| Crystal | Space group | Method | Result |
|---|---|---|---|
| ordered Ga<sub>0.2</sub>Al<sub>0.8</sub>Sb | Imm2 | G0W0 from r2SCAN (with r2SCAN's spin-orbit coupling added) | theoretical least direct gap by G0W0 with spin-orbit coupling 1.80 eV; theoretical excess of the least direct gap over the band gap by G0W0 with spin-orbit coupling 0.23 eV |
| NaBC | P6<sub>3</sub>/mmc | DFT (r2SCAN) | lattice thermal conductivity in its best direction at 300 K by the Boltzmann equation in r2SCAN 114.59 W/(m K) |
| Fe9Co7 | Pm-3m | phonons alone in PBEsol, with the spins held in order, at 300 K | phonon-limited mean free path of electrons at 300 K 58.6 nm; phonon-limited resistivity at 300 K 2.39 μΩ cm |
| CaZn<sub>2</sub>P<sub>2</sub> | P-3m1 | hybrid DFT (HSE06) | theoretical band gap 1.51 eV |
| Cd<sub>2</sub>ZrO<sub>4</sub> | C2/m | hybrid DFT (HSE06) | theoretical band gap 3.40 eV |
| Ba3PtSb2 | Pnma | r2SCAN, harmonic | top of the phonon spectrum by r2SCAN 140 cm⁻¹; lowest phonon among the waves that double the cell (negative if imaginary) by r2SCAN 19 cm⁻¹; ratio of the lowest phonon gap's upper edge to its lower (1 if there is no gap) by r2SCAN 1; root-mean-square displacement of Sb along one axis at 0 K by r2SCAN 0.0417 Å; mean frequency of Sb's vibrations by r2SCAN 96 cm⁻¹; mean force constant of Sb by r2SCAN 73 N/m |
| PbTbCuSe<sub>3</sub> | Pnma | DFT (r2SCAN) | bulk modulus 52 GPa |
| Ba<sub>2</sub>SnTe<sub>3</sub> | C2/c | r2SCAN+rVV10 | shear modulus 15 GPa; Young's modulus 40 GPa |